InN (indium(III) nitride) (P63mc), WZ, (10-10)[-12-10] shear loading, other σij = 0 by PBEsol -> Cauchy shear stress τ under 21% shear deformation 8.55 GPa, Cauchy shear stress τ under 24.5% shear deformation 8.75 GPa, Cauchy shear stress τ under 26.2% shear deformation 8.64 GPa, Cauchy shear stress τ under 28% shear deformation 8.28 GPa
RuSi (Pm-3m), under a constant hydrostatic tension of 2 GPa, in shear on (110) along [001], other stresses relaxed, stress and strain counted from the hydrostatic state by PBEsol -> Cauchy shear stress τ under 1.4% shear deformation 1.04 GPa, Cauchy shear stress τ under 3.5% shear deformation 2.82 GPa, Cauchy shear stress τ under 7% shear deformation 6.12 GPa, Cauchy shear stress τ under 10.5% shear deformation 9.38 GPa
BP (boron phosphide) (F-43m), pure shear stress on the (111) plane in the [11-2] direction by RPBE -> Cauchy shear stress τ under 42% shear deformation 26.0 GPa, Cauchy shear stress τ under 45.5% shear deformation 26.3 GPa, Cauchy shear stress τ under 46.4% shear deformation 26.4 GPa
Al3Ir (P63/mmc), Na3As structure, sheared on the (0001) plane in the [-12-10] direction, all other stresses zero by r2SCAN (remark: past the first instability in r2SCAN) -> Cauchy shear stress τ under 21% shear deformation 10.1 GPa, Cauchy shear stress τ under 24.5% shear deformation 10.5 GPa, Cauchy shear stress τ under 28% shear deformation 11.0 GPa, Cauchy shear stress τ under 31.5% shear deformation 10.9 GPa, Cauchy shear stress τ under 35% shear deformation 9.68 GPa
SiC (silicon carbide) (F-43m), pure shear stress on the (001) plane in the [110] direction by RPBE -> Cauchy shear stress τ under 21% shear deformation 41.2 GPa, Cauchy shear stress τ under 24.5% shear deformation 44.4 GPa, Cauchy shear stress τ under 26.7% shear deformation 45.0 GPa, Cauchy shear stress τ under 28% shear deformation 44.9 GPa, Cauchy shear stress τ under 28.9% shear deformation 44.4 GPa, Cauchy shear stress τ under 29.8% shear deformation 43.1 GPa
IrO2 (P42/mnm), rutile-type structure, in shear on (110) along [001], other stresses relaxed by PBEsol -> Cauchy shear stress τ under 1.4% shear deformation 1.57 GPa, Cauchy shear stress τ under 3.5% shear deformation 3.93 GPa, Cauchy shear stress τ under 7% shear deformation 7.85 GPa, Cauchy shear stress τ under 10.5% shear deformation 11.7 GPa, Cauchy shear stress τ under 14% shear deformation 15.5 GPa, Cauchy shear stress τ under 17.5% shear deformation 19.1 GPa
MgAl2O4 (magnesium aluminum oxide) (Fd-3m), spinel lattice, [11-2] shear in the (111) plane, with all other stresses relaxed by PBEsol (remark: past the first instability in r2SCAN) -> Cauchy shear stress τ under 35% shear deformation 14.5 GPa, Cauchy shear stress τ under 38.5% shear deformation 16.9 GPa, Cauchy shear stress τ under 42% shear deformation 19.4 GPa, Cauchy shear stress τ under 45.5% shear deformation 21.6 GPa, Cauchy shear stress τ under 49% shear deformation 23.0 GPa, Cauchy shear stress τ under 50.7% shear deformation 23.0 GPa
Ni2Si (Pnma), Co2Si-type structure, axes b < a < c, in shear on (101) along [010], other stresses relaxed by PBEsol -> Cauchy shear stress τ under 17.5% shear deformation 8.44 GPa, Cauchy shear stress τ under 21% shear deformation 8.05 GPa
IrSi (iridium monosilicide) (Pnma), structure type MnP, b < a < c, shear plane (101), shear direction [010], all other σij = 0 by r2SCAN -> Cauchy shear stress τ under 1.4% shear deformation 1.60 GPa, Cauchy shear stress τ under 3.5% shear deformation 3.93 GPa, Cauchy shear stress τ under 7% shear deformation 7.38 GPa, Cauchy shear stress τ under 10.5% shear deformation 9.71 GPa, Cauchy shear stress τ under 14% shear deformation 10.8 GPa
CuAl2 (copper dialuminide) (I4/mcm), C16 crystal, shear plane (110), shear direction [1-11], cell otherwise free to relax by r2SCAN -> Cauchy shear stress τ under 1.4% shear deformation 0.75 GPa, Cauchy shear stress τ under 3.5% shear deformation 1.71 GPa, Cauchy shear stress τ under 7% shear deformation 3.15 GPa, Cauchy shear stress τ under 10.5% shear deformation 4.30 GPa, Cauchy shear stress τ under 14% shear deformation 5.60 GPa, Cauchy shear stress τ under 17.5% shear deformation 6.72 GPa
NiAl3 (nickel trialuminide) (Pnma), Fe3C-type structure (c < a < b), (110)[001] shear, other stress components relaxed by RPBE (remark: past the peak, where the crystal may have given way) -> Cauchy shear stress τ under 14% shear deformation 4.22 GPa
TiB2 (titanium diboride) (P6/mmm), AlB2 structure, sheared on the (0001) plane in the [1-100] direction, all other stresses zero by r2SCAN -> Cauchy shear stress τ under 1.4% shear deformation 3.72 GPa, Cauchy shear stress τ under 3.5% shear deformation 9.23 GPa, Cauchy shear stress τ under 7% shear deformation 18.0 GPa, Cauchy shear stress τ under 10.5% shear deformation 26.0 GPa, Cauchy shear stress τ under 14% shear deformation 32.7 GPa, Cauchy shear stress τ under 17.5% shear deformation 38.2 GPa
W (tungsten) (Pm-3n), A15 crystal, shear plane (001), shear direction [110], cell otherwise free to relax by RPBE (remark: past the first instability in r2SCAN) -> Cauchy shear stress τ under 45.5% shear deformation 20.2 GPa
InAs (F-43m), in shear on (111) along [-1-12], other stresses relaxed by PBEsol -> Cauchy shear stress τ under 21% shear deformation 4.90 GPa, Cauchy shear stress τ under 24.5% shear deformation 5.48 GPa, Cauchy shear stress τ under 28% shear deformation 5.81 GPa, Cauchy shear stress τ under 30% shear deformation 5.87 GPa, Cauchy shear stress τ under 31.5% shear deformation 5.84 GPa, Cauchy shear stress τ under 33.2% shear deformation 5.70 GPa
TaAl3 (tantalum trialuminide) (I4/mmm), D0₂₂ type, (001)[010] shear under 2 GPa hydrostatic tension held fixed, remaining stresses relaxed, stress and strain referred to the hydrostatically stretched state by r2SCAN -> Cauchy shear stress τ under 1.4% shear deformation 1.57 GPa, Cauchy shear stress τ under 3.5% shear deformation 3.88 GPa, Cauchy shear stress τ under 7% shear deformation 7.55 GPa, Cauchy shear stress τ under 10.5% shear deformation 10.8 GPa, Cauchy shear stress τ under 14% shear deformation 13.6 GPa, Cauchy shear stress τ under 17.5% shear deformation 15.7 GPa
ZnSe (zinc(II) selenide) (F-43m), pure shear stress on the (111) plane in the [1-10] direction by RPBE -> Cauchy shear stress τ under 21% shear deformation 3.56 GPa, Cauchy shear stress τ under 24.5% shear deformation 3.91 GPa, Cauchy shear stress τ under 28% shear deformation 4.20 GPa, Cauchy shear stress τ under 31.5% shear deformation 4.42 GPa, Cauchy shear stress τ under 35% shear deformation 4.57 GPa, Cauchy shear stress τ under 38.5% shear deformation 4.63 GPa
BeO (beryllia) (P63mc), WZ, (0001)[1-100] shear loading, other σij = 0 by r2SCAN -> Cauchy shear stress τ under 1.4% shear deformation 2.05 GPa, Cauchy shear stress τ under 3.5% shear deformation 5.09 GPa, Cauchy shear stress τ under 7% shear deformation 9.98 GPa, Cauchy shear stress τ under 10.5% shear deformation 14.5 GPa, Cauchy shear stress τ under 14% shear deformation 18.4 GPa, Cauchy shear stress τ under 17.5% shear deformation 21.7 GPa
TiAl3 (I4/mmm), D022 structure, in shear on (010) along [100], other stresses relaxed by PBEsol -> Cauchy shear stress τ under 21% shear deformation 20.4 GPa, Cauchy shear stress τ under 24.5% shear deformation 20.9 GPa, Cauchy shear stress τ under 28% shear deformation 20.3 GPa
CdTe (cadmium telluride) (F-43m), pure shear stress on the (111) plane in the [-1-12] direction by RPBE -> Cauchy shear stress τ under 1.4% shear deformation 0.14 GPa, Cauchy shear stress τ under 3.5% shear deformation 0.36 GPa, Cauchy shear stress τ under 7% shear deformation 0.76 GPa, Cauchy shear stress τ under 10.5% shear deformation 1.17 GPa, Cauchy shear stress τ under 14% shear deformation 1.61 GPa, Cauchy shear stress τ under 17.5% shear deformation 2.04 GPa
AlTi2C (P63/mmc), MAX phase, relaxed shear along [-12-10] on (10-10) by r2SCAN -> Cauchy shear stress τ under 1.4% shear deformation 1.81 GPa, Cauchy shear stress τ under 3.5% shear deformation 4.50 GPa, Cauchy shear stress τ under 7% shear deformation 8.85 GPa, Cauchy shear stress τ under 10.5% shear deformation 12.9 GPa, Cauchy shear stress τ under 14% shear deformation 16.4 GPa, Cauchy shear stress τ under 17.5% shear deformation 19.0 GPa
VSi2 (P6222), C40 structure, in shear on (11-21) along [-12-1-3], other stresses relaxed by r2SCAN -> Cauchy shear stress τ under 21% shear deformation 23.1 GPa, Cauchy shear stress τ under 22.8% shear deformation 23.0 GPa, Cauchy shear stress τ under 24.5% shear deformation 22.1 GPa
Al3Sc (scandium trialuminide) (Pm-3m), L12 structure, shear along [11-2] on (111) at a constant pressure of 4 GPa, other stresses relaxed, stress and strain taken relative to the hydrostatic state by r2SCAN -> Cauchy shear stress τ under 1.4% shear deformation 1.28 GPa, Cauchy shear stress τ under 3.5% shear deformation 3.08 GPa, Cauchy shear stress τ under 7% shear deformation 5.56 GPa, Cauchy shear stress τ under 10.5% shear deformation 7.15 GPa, Cauchy shear stress τ under 14% shear deformation 7.70 GPa, Cauchy shear stress τ under 17.5% shear deformation 8.05 GPa
GeTe (germanium monotelluride) (R3m), polar rhombohedral structure, shear along [-12-10] on (10-11), other stresses fully relaxed by PBEsol (remark: past the peak, where the crystal may have given way) -> Cauchy shear stress τ under 3.9% shear deformation 0.93 GPa
MoS2 (P63/mmc), 2H polytype, in shear on (10-10) along [-12-10], other stresses relaxed by optB88-vdW -> Cauchy shear stress τ under 1.4% shear deformation 1.10 GPa, Cauchy shear stress τ under 3.5% shear deformation 2.71 GPa, Cauchy shear stress τ under 7% shear deformation 5.21 GPa, Cauchy shear stress τ under 10.5% shear deformation 7.32 GPa, Cauchy shear stress τ under 14% shear deformation 8.88 GPa
CoFe (Pm-3m), in shear on (110) along [001], other stresses relaxed by RPBE (remark: past the first instability in PBEsol) -> Cauchy shear stress τ under 21% shear deformation 17.0 GPa, Cauchy shear stress τ under 24.5% shear deformation 17.5 GPa, Cauchy shear stress τ under 28% shear deformation 17.3 GPa, Cauchy shear stress τ under 31.5% shear deformation 16.7 GPa
RuO2 (ruthenium(IV) oxide) (P42/mnm), rutile-type structure, shear on (110) along [001], other stresses relaxed by RPBE -> Cauchy shear stress τ under 21% shear deformation 21.1 GPa, Cauchy shear stress τ under 24.5% shear deformation 23.4 GPa
NiAl (nickel monoaluminide) (Pm-3m), pure shear stress on the (001) plane in the [100] direction by r2SCAN (remark: past the first instability in r2SCAN) -> Cauchy shear stress τ under 19.2% shear deformation 20.9 GPa, Cauchy shear stress τ under 21% shear deformation 21.5 GPa, Cauchy shear stress τ under 22.3% shear deformation 21.6 GPa, Cauchy shear stress τ under 24.5% shear deformation 21.2 GPa, Cauchy shear stress τ under 28% shear deformation 20.6 GPa
HfN (hafnium mononitride) (Fm-3m), pure shear stress on the (111) plane in the [11-2] direction by r2SCAN -> Cauchy shear stress τ under 1.4% shear deformation 2.80 GPa, Cauchy shear stress τ under 3.5% shear deformation 6.93 GPa, Cauchy shear stress τ under 7% shear deformation 13.3 GPa, Cauchy shear stress τ under 10.5% shear deformation 19.5 GPa, Cauchy shear stress τ under 14% shear deformation 25.4 GPa, Cauchy shear stress τ under 17.5% shear deformation 30.2 GPa
ZrN (zirconium mononitride) (Fm-3m), pure shear stress on the (111) plane in the [1-10] direction by PBEsol -> Cauchy shear stress τ under 1.4% shear deformation 2.48 GPa, Cauchy shear stress τ under 3.5% shear deformation 6.19 GPa, Cauchy shear stress τ under 7% shear deformation 12.4 GPa, Cauchy shear stress τ under 10.5% shear deformation 18.3 GPa, Cauchy shear stress τ under 14% shear deformation 23.3 GPa, Cauchy shear stress τ under 17.5% shear deformation 27.2 GPa
MoP (P-6m2), WC-type structure, in shear on (0001) along [2-1-10], other stresses relaxed by r2SCAN -> Cauchy shear stress τ under 1.4% shear deformation 2.45 GPa, Cauchy shear stress τ under 3.5% shear deformation 6.07 GPa, Cauchy shear stress τ under 7% shear deformation 11.8 GPa, Cauchy shear stress τ under 10.5% shear deformation 16.8 GPa, Cauchy shear stress τ under 14% shear deformation 20.9 GPa, Cauchy shear stress τ under 17.5% shear deformation 23.9 GPa
Si2N2O (disilicon dinitride oxide) (Cmc21), Si2N2O-type (a > b > c), shear in the [010] direction on the (001) plane, remaining stresses relaxed to zero by RPBE -> Cauchy shear stress τ under 21% shear deformation 21.2 GPa, Cauchy shear stress τ under 21.9% shear deformation 21.4 GPa, Cauchy shear stress τ under 22.8% shear deformation 21.3 GPa, Cauchy shear stress τ under 23.6% shear deformation 20.8 GPa, Cauchy shear stress τ under 24.5% shear deformation 5.83 GPa
AlN (aluminum nitride) (P63mc), ordered alloy with Bi on 1 of 8 N sites, hexagonal wurtzite, P3m1-symmetric Al8N7Bi cell with no net charge, shear deformation in the (10-10)[-12-10] system, otherwise stress-free by PBEsol -> Cauchy shear stress τ under 19.2% shear deformation 8.15 GPa, Cauchy shear stress τ under 20.1% shear deformation 7.99 GPa